Calculated properties

Within r2SCAN meta-GGA, Zn incorporated on the Si sublattice (ZnSi) (4-fold site) in rhombohedral CoMo2NiSi2 [R3m, No. 160] (substituted fraction x = 1/8) is found to have a lattice constant a of 3.894 Å, a lattice constant c of 19.36 Å, a mean distance from the doped site to its 4 nearest neighbours of 2.468 Å and a change in volume per atom of 0.269 %.

tetragonal AgIn2NaTe4 [I-42m, No. 121] was studied in DFT (PBEsol), where its lattice constant a equals 6.378 Å, its lattice constant c equals 13.71 Å, its density equals 5.186 g/cm³, its mean distance to the nearest neighbour equals 2.796 Å and its mean distance from In to its 4 nearest neighbours equals 2.808 Å.

Within r2SCAN meta-GGA, N substituting for O (5-fold site) in BaPbO3 [Imma] (1 in 18) is found to have a lattice constant a of 6.076 Å, a lattice constant b of 8.565 Å, a lattice constant c of 6.129 Å, a mean distance from the doped site to its 2 nearest neighbours of 2.222 Å and a change in volume per atom of 1.021 %.

Cs4CdZnPb2 [C2/m] was studied in r2SCAN meta-GGA, where its lattice constant a equals 8.595 Å, its lattice constant b equals 12.17 Å and its lattice constant c equals 7.149 Å.

S incorporated on the Se sublattice (SSe) (next to 3 Be and 1 Mg) in monoclinic Be2MgSe3 [Cc, No. 9] (16.7% S substitution) was studied in HSE06 hybrid DFT, where its lattice constant a equals 6.541 Å, its lattice constant b equals 11.50 Å, its lattice constant c equals 6.477 Å, its mean distance from the doped site to its 4 nearest neighbours equals 2.239 Å and its change in volume per atom equals -2.745 %.

orthorhombic La5OSi3 [Fmmm, No. 69] was studied in r2SCAN meta-GGA, where its lattice constant a equals 11.50 Å, its lattice constant b equals 11.50 Å and its lattice constant c equals 14.25 Å.

Ga incorporated on the Se sublattice (GaSe) in monoclinic AuCuS3Se [P21/m, No. 11] (12.5% Ga substitution) was studied in r2SCAN meta-GGA (remark: doubtful: the cells may differ in a second way, such as a distortion that only some of them made, so their differences needn't come from the stated change), where its lattice constant a equals 4.580 Å, its lattice constant b equals 6.958 Å, its lattice constant c equals 7.785 Å, its mean distance from the doped site to its 3 nearest neighbours equals 2.651 Å and its change in volume per atom equals -0.275 %.

tetragonal AgPd2Te4 [I41/amd, No. 141] was studied in r2SCAN meta-GGA, where its lattice constant a equals 8.110 Å and its lattice constant c equals 11.47 Å.